Calculated properties

Calculations on Ga4N2AsSb [Pmm2] with PBEsol yield a formation energy of -0.03 eV/atom.
Calculations on HfK2TeO6 [Fm-3m] (uniaxially strained by -2.4% along [001]) with r²SCAN (remark: without LO-TO splitting) yield a highest zone-center phonon of 886 cm-1.
With HSE06, we obtain for TlInZnSiTe4 [I222] (+1.5% uniaxial strain along [100]) (remark: without LO-TO splitting) a highest zone-center phonon of 357 cm-1.
Calculations on La6As2PSb3 [C2/m] with PET-MAD-S 1.6 (machine-learned potential) yield a bulk modulus of 54 GPa.
With HSE06, we obtain for Ga2In3AsSb4 [Imm2] a calculated band gap of 0.22 eV.
Calculations on Zn2BeMgO4 [I-42m] with r²SCAN yield an electron effective mass of 0.32 m_e.
With PBEsol, we obtain for GaInW2O8 [Imm2] (under 6 GPa) (remark: without LO-TO splitting) a highest zone-center phonon of 792 cm-1.
With r²SCAN, we obtain for Sr5MgS6 [C2/m] (+1.2% uniaxial strain along [010]) a lowest optical phonon at the zone centre (negative if imaginary) of 78.93 cm⁻¹.
Calculations on ReNbS3Se [P3m1] with rVV10 yield a density of states within about 0.2 eV of the Fermi level of 0.793 states/eV per atom, a shear modulus (Hill average) of 22.11 GPa, a Young's modulus (Hill average) of 58.20 GPa, an elastic constant C11 of 124.7 GPa, an elastic constant C12 of 71.68 GPa and an elastic constant C13 of 9.52 GPa.
Calculations on AuIrO2 [P63/mmc] with PBEsol (remark: doubtful: two programs disagree under PBEsol) yield a hole mass (harmonic mean over directions) of 2.893 m_e.
Calculations on NbTaAu2Ag4Se3S5 [Pm] with PBEsol yield a mean electronic relative permittivity of 6.183 and a long-wavelength refractive index (mean over directions) of 2.487.
Calculations on Ga4Al2N3P3 [C222] with r²SCAN (remark: without LO-TO splitting) yield a highest zone-center phonon of 571 cm-1.